- amorphous HfO₂ with 6.7 OH per 100 Å² of surface, reaction GaCl3 → GaCl2* + Cl* at a full inhibitor layer of (dimethylamino)trimethylsilane (bound by SiMe3(NMe2) + H* → SiC3H9* + C2H7N; 2.5 per nm²), less one molecule per cell,, 1.19 nm² cell: ωB97M-V//r²SCAN+rVV10 (remark: not checked against measurements; one patch of a glass that a learned potential made) reaction energy (from the separated reactants to the adsorbed products) -2.23 eV
- clean Cu(111), reaction HfCp(NMe2)3 → Hf(C5H5)(NMe2)2* + NMe2* (HfCp(NMe2)3 = (cyclopentadienyl)tris(dimethylamido)hafnium) at a full inhibitor layer of thiophene (bound by thiophene → C4H3S* + ½ H2; 4.7 per nm²), less one molecule per cell,, 1.48 nm² cell: optB88-vdW//r²SCAN+rVV10 (remark: not checked against measurements; a surface atom is drawn up, over an unknown barrier; the inhibitors move aside, over an unknown barrier) reaction energy (from the separated reactants to the adsorbed products) 0.80 eV